Simulation summary

Crystal; Space group; Case; Functional; Remark; γ_surf [J m-2]
TaNb₂W₂Mo(100) surface; #65; 9.6 Å thick film; r²SCAN; -; 3.5
USi₂(100) surface; #141; 7.7 Å thick film; GGA-PBEsol; -; 2.0
V2MoO6; P42/mnm; (001) surface, 12.3 Å film; r²SCAN; -; 0.8
PbSn₂SSe₂(110) surface; #139; 14.8 Å thick film; HSE; doubtful: it includes the strain energy of another functional's geometry; 0.1
BaPdAs; P-6m2; (11-20) surface, 10.8 Å film; r2SCAN+SOC; -; 0.9
GaAlAsSb(010) surface; #8; 5.3 Å thick film; DFT-LDA; doubtful: it includes the strain energy of another functional's geometry; 0.4
Mg₃SnSe₄(100) surface; #121; 6.1 Å thick film; HSE; doubtful: it includes the strain energy of another functional's geometry; 0.6
EuFe2Si2; I4/mmm; (101) surface, 3.6 Å film; HSE; doubtful: it includes the strain energy of another functional's geometry; 1.3
RaAg2SiSe4; I222; (001) surface, 12.5 Å film; r²SCAN; -; 0.3
Ag₂Cu₇Al₃(010) surface; #44; 11.1 Å thick film; r2SCAN+D3(BJ)-ATM; -; 2.1
Hf₄InGaN₂(112̄0) surface; #187; 8.0 Å thick film; r2SCAN+SOC; doubtful: it includes the strain energy of another functional's geometry; 2.0
Ti₂InN(101̄0) surface; #194; 10.6 Å thick film; HISS; doubtful: it includes the strain energy of another functional's geometry; 2.4
Fe4Ni; R-3m; (10-11) surface, 4.2 Å film; MACE-MPA-0 (machine-learned potential); -; 2.1
L12 Ni₃Ge(111) surface; #221; 10.2 Å thick film; r²SCAN; -; 1.8
CsFe₂Se₃(110) surface; #63; 22.1 Å thick film; HSE; doubtful: it includes the strain energy of another functional's geometry; 0.0
Ni₄Si(110) surface; #87; 7.7 Å thick film; GGA-PBEsol; -; 2.8
Mg₃Ge₂(101) surface; #96; 9.9 Å thick film; GGA-PBEsol; -; 0.7
ZrGa₂Al(100) surface; #119; 7.7 Å thick film; MS-B86bl; doubtful: it includes the strain energy of another functional's geometry; 1.7
SnS₂(110) surface; #122; 10.1 Å thick film; sX-LDA; doubtful: it includes the strain energy of another functional's geometry; 0.7
Li2O; P42/mnm; (001) surface, 4.6 Å film; HSE; -; 1.3
CoPtNiSi₃(112̄0) surface; #160; 7.4 Å thick film; HSE; doubtful: it includes the strain energy of another functional's geometry; 1.6
PdNi₂Si₄(112̄0) surface; #166; 9.1 Å thick film; GGA-PBEsol; -; 1.7
Au₃Ag₃Ga(0001) surface; #176; 11.8 Å thick film; GGA-PBEsol; -; 1.0
MoNiB₂(110) surface; #11; 11.6 Å thick film; mBEEF; doubtful: it includes the strain energy of another functional's geometry; 2.7